[DFT-r2SCAN] Ba2AuIn [P4/mmm, no. 123]: density of states at the Fermi energy = 0.69 per eV per atom
[DFT-r2SCAN] Ca2AgAu4Ga3 [P-4m2, no. 115]: density of states at the Fermi energy = 0.39 per eV per atom